Simulation summary

[r2SCAN] Pr-doped monoclinic ZrO2 (P21/c) with Pr on 12.5% of cation sites and charge-compensating vacancies on 3.12% of O sites, no applied stress, one SQS realization with cell contents Zr28Pr4O62 (remark: not checked against measurements): shortest axis of the pseudocubic unit cell = 5.220 angstrom, middle pseudocubic lattice parameter = 5.272 angstrom, longest pseudocubic lattice constant = 5.375 angstrom
[PW6B95-D3(BJ)//ωB97X-D3(BJ)] protonolysis channel of the gas-phase MoBr4 + (CH3)2NNH2 reaction leading to Mo(CH3N(CH3)NH)Br3 + HBr (remark: the same calculation in ωB97M-V missed its lab check on activation energies; the saddle lies below the separated products): enthalpy barrier at 298 K with respect to the free reactants on the triplet potential energy surface = -13.5 kJ mol⁻¹
[r2SCAN on HSE06 geometries] AlN (aluminium nitride), Sc–Mg defect pair (Sc_Al–Mg_Al), charge 0, spin 1/2, about Cs symmetry, nucleus: Sc with 4 N at 2.04 to 2.05 Å, part of the defect, 4.98 Å from the atom with the most spin (remark: not checked against measurements): CQ(⁴⁵Sc) = -9.85 MHz
[r2SCAN+rVV10] α-cristobalite SiO2(101) with 4.9 F per nm², ligand transfer F* + Htfac → tfac* + HF (tfac = trifluoroacetylacetonate), which hands tfac to a top Si atom (originally bonded to 3 O and 1 F), 1.63 nm² cell (remark: this method missed its lab check on barriers; the product has a lower form): max_(i<j) (Ej − Ei) along the reaction path, including desorption = 1.58 eV
[PBEsol on r2SCAN geometries] NbSi2 [P6222], Co on Nb's site (remark: not checked against measurements): Co impurity formation energy, referenced to bulk Co and bulk Nb = 2.03 eV
[r2SCAN] Zn-doped SiGe (F-43m, 7.3×10²⁰ cm⁻³, 3.12% of Si sites substituted), long-range-ordered alloy, regularly spaced neutral dopants, constrained to the pristine r2SCAN cell, no SO coupling (remark: not checked against measurements): impurity potential seen by holes 0.34 eV from EV at a crystal momentum transfer of 0.57 Å⁻¹ (rms matrix element × V_cell) = 150 eV Å³
[r2SCAN] HfSiO4 [I41/amd], N on O's site next to P on Si's site, charge 0 (remark: such values missed their lab check): mean initial-state O 1s binding energy shift of 2 atoms at 3.7 Å from the defect centre, relative to the pristine crystal = -0.07 eV, O 1s initial-state CLS (binding-energy scale, perfect-crystal reference) of one atom at a distance of 4.8 Å from the defect centre = -0.17 eV
[HSE06] near-interface In_Hf in an a-HfO2/a-InGaZn4O7 stack, at a depth of 0.6 Å in amorphous HfO2 from interface 2, 7-fold coordinated by O (remark: one site in one model; this method missed its lab check): a_iso (17O, atom with the most spin, q = 0) = -47.3 MHz
[r2SCAN] m-hafnium dioxide, vacancy–Lu defect pair (V_O–Lu_Hf), at the O site with 3 Hf neighbors (average distance 2.08 Å), spin moment 0 μB in the +1 charge state and 1 μB in the 0 charge state, with the 0 charge state in a metastable structure (remark: such barriers missed their lab check, and real ones can be far lower): ΔEb for e⁻ capture (Marcus), initial charge state +1 = 0.01 eV
[HSE06 (partly with r2SCAN force constants) + T-matrix] Si (elemental silicon), interstitial N, electrically neutral, paramagnetic with 1 unpaired e⁻ (remark: not checked against measurements; leaves out scattering by the defect's spin or reorientation; from a small supercell, whose images affect the defect strongly): lowest phonon resonance frequency (sharp or broad resonance) in the scattering phase shifts = 3.3 THz
[r2SCAN ΔSCF on HSE06 geometries] slab of GaN with Si3N4-covered polar faces, N atom (bonded to 2 Si at 1.72 to 1.77 Å and 1 Ga at 1.97 Å; 0.0 Å from the defect's centre; 1.3 Å into the amorphous Si3N4 from the interface at the Ga face (0001) of GaN) at an N dangling bond (backed by two Si and one Ga) (charge -1; 1.3 Å into the amorphous Si3N4 from the interface at the Ga face (0001) of GaN) in a stack (remark: atoms' shifts narrowly missed their lab check; one small model of the interface; includes this model's interface dipole): N 1s core-level shift relative to the mean binding energy inside defect-free GaN = -0.67 eV
[r2SCAN] RuSi (ruthenium monosilicide) [No. 221], fully relaxed (123)[11-1] shear deformation: initial shear modulus = 128 GPa
[rev-vdW-DF2] Ni in place of one Si atom in the top plane of the Si-terminated C49-TiSi2(021) surface, axes a < c < b, Ni relaxes off the site (remark: the real surface would probably be partly covered by its own adatoms): vertical offset of Ni above the highest atoms of the clean substrate = -0.05 angstrom, Ni displacement from the ideal lattice site = 0.91 angstrom, Ni–Si nearest-neighbour distance = 2.33 angstrom, Ni–Ti nearest-neighbour distance = 2.41 angstrom, net Bader charge of Ni = -0.47 e, largest atomic displacement in the host lattice = 0.22 angstrom
[r2SCAN] IrO2 (iridium dioxide) [No. 136], I bound to the Ir vacancy (remark: not checked against measurements; the small cell strains the interstitial, raising its energy): log₁₀(N_vac/N_host) for a trapped I fraction of 0.5 at T = 100 °C = -115.2, log₁₀(N_vac/N_host) for a trapped I fraction of 0.5 at T = 400 °C = -63.9, log₁₀(N_vac/N_host) for a trapped I fraction of 0.5 at T = 800 °C = -40.1
[rev-vdW-DF2] hydroxylated α-Al2O3(0001) surface with 15.3 bridging OH groups per nm², band of the Mo-F stretch of F bonded to Mo (the higher in wavenumber of 2 such; one mode per cell) at the reacting site after the step O-H* + MoF6 → O-MoF5* + HF, 1.4 nm² supercell (remark: the product may have lower forms): avg. bond length (stretching bonds) = 1.884 angstrom
[rev-vdW-DF2] the reaction CH3CH(CH3)OH* → CH3CH(CH3)O* + H* on Ru(0001) precovered with 11.8 F per nm², 1.02 nm² cell (remark: this method missed its lab check on clean surfaces' barriers): ETS − EIS, with the adsorbed reactant as initial state = 2.11 eV, Ea,app (from the gas-phase reactant) = 0.55 eV, ΔETS relative to the clean surface (gas-phase reference for both) = 0.77 eV
[DD-RSH-CAM] ordered Mg0.75Cd0.25Te [No. 215], As at the Mg position, alloy with ordered site occupancies (remark: this charge state isn't settled): minimum As–Te interatomic distance in charge state +2 = 2.70 angstrom, arsenic displacement from the lattice site in the +2 charge state = 0.01 angstrom
[r2SCAN+rVV10//rev-vdW-DF2] the reaction SiH(CH3)3* → SiH(CH3)2* + CH3* on Mo(110) precovered with 10.7 O per nm², 1.12 nm² cell (remark: the same calculation in rev-vdW-DF2 missed its lab check on clean surfaces' barriers; the layer has a lower arrangement that the search missed; a lower path, on which other bonds change too, may exist; further bonds break past the saddle): ETS − EIS, with the adsorbed reactant as initial state = 1.79 eV, Ea,app (from the gas-phase reactant) = 0.48 eV
[HISS] near-interface H_i at the GaN(0001)/Al2SiO5 interface, depth 2.8 Å in amorphous Al2SiO5 from interface 2 (N-polar (000-1) GaN/a-Al2SiO5), q = +1: bonded to 1 O, q = -1: bonded to 1 Al (remark: one site in one model; shallow levels aren't counted; its depth differs with its charge): stable charge state q at EF = EV (GaN) = 1 e, favored charge state under n-type-limit conditions, EF = EC of GaN = -1 e
[ωB97M-V/SMD//B3LYP-D4] Si–O scission (cluster: Si(CH3)(OH)2-OSiH3, model for: low-k OSG, etchant: aq. HF2⁻), with 2 extra explicit water molecules and 1 M etchant, via an associative route (remark: this method missed its lab check): Gibbs free energy of activation ΔG‡ at 25 °C for the greatest climb from the reactants or any previously reached minimum = 54.7 kJ mol⁻¹, log10(k_Eyring/s⁻¹) per bond at 25 °C with 1 mol/L etchant = 3.2, log_10 of the per-bond second-order Eyring rate constant (M⁻¹ s⁻¹) at 25 °C in the dilute limit = 3.2
[PBEsol with a finer k-mesh on r2SCAN+rVV10 geometries] wurtzite Al0.67Sc0.33N(0001) capacitor with short-circuited Pt(111) electrodes, 8 cation planes thick, ordered alloy with zigzag chains of the rarer cation, fcc Pt strained to fit the film, abrupt single-domain model, with Ta in place of the metal of the electrode's first plane at its top interface, at the top electrode (remark: the same calculation in r2SCAN+rVV10 missed its lab check; an electrode reconstructed; includes any change in the interface's bonding): n-type Schottky barrier for P away from the electrode relative to P toward it = -0.93 eV
[binary-encounter-Bethe (BEB) theory on G0W0 levels//ωB97X-D3(BJ)] gaseous TiCl3(NH2), name: amidotrichlorotitanium (remark: not checked against measurements): total electron-impact ionization cross section at the peak = 16.4 Å², electron kinetic energy at the ionisation cross-section peak (E_peak) = 72 eV
[transition-state theory on r2SCAN+rVV10] organosilicate glass (SiCOH) with one methyl group to each Si (modelled as Si22C22O33H66), reaction Si-CH3 + H2S → Si-SH + CH4 of one molecule with one Si-CH3 bond, at one 1.85 Å bond picked as typical, with the attacked Si bonded to 3 O and 1 C, and the leaving C to 3 H and 1 Si at angles of 110°, 111° and 112° to the bond (remark: not checked against measurements; the glass is a bond-switching model; no tunnelling or back reaction): log₁₀ A (pre-exponential factor A in s⁻¹, with zero-point correction, 25 °C) = 12.4, log10 of the first-order rate constant in s⁻¹ at 400 °C for a molecule adjacent to the bond = -7.8, log10(r/s⁻¹) for the per-bond rate r at 400 °C and an equilibrium gas pressure of 1 bar = -11.9, log₁₀ A (pre-exponential factor A in s⁻¹, with zero-point correction, 400 °C) = 12.1, log10 of the first-order rate constant in s⁻¹ at 900 °C for a molecule adjacent to the bond = 0.6, log10(r/s⁻¹) for the per-bond rate r at 900 °C and an equilibrium gas pressure of 1 bar = -4.4
[HSE06] beta-trisilicon tetranitride, Nb at the Si position, charge 0, spin 1/2, about Cs symmetry, nucleus: N with 2 Si at 1.69 to 1.70 Å and 1 Nb at 1.95 Å, 1.95 Å from the atom with the most spin: isotropic ¹⁴N hfcc = -4.67 MHz, ¹⁴N anisotropic hyperfine constant b (A∥ = a + 2b) = 1.25 MHz, e²Qq/h (¹⁴N) = 0.98 MHz, η = 0.50, atomic spin population (Voronoi partitioning) = 0.029 electrons, l = 0 projected spin population in the atom's PAW sphere = -0.002 electrons